LAK on r2SCAN geometries run on low-density a-InGaZnO4 (ρ = 5.53 g/cm³), O atom (bonded to 2 In and 2 Zn; 3.30 Å from the defect) at an O vacancy (charge +2; the missing O was bonded to 3 In; nearest metals In at 2.3 Å, In at 2.4 Å, In at 3.0 Å, Ga at 3.5 Å and In at 3.6 Å) (remark: such values missed their lab check; a learned potential made the glass; includes a lasting rearrangement of the glass) finished: ¹⁷O quadrupolar coupling constant C_Q = 1.01 MHz